DFT results

Q: What does MACE-MPA-0 (machine-learned potential) give for orthorhombic PtPdGeSi in Pmc2_1, orthorhombic (uniaxially strained by +1.6% along [001])?
A: The E(ε) − E(0) is 1.673 meV/atom and the uniaxial tensile stress (negative in compression) is 2.082 GPa.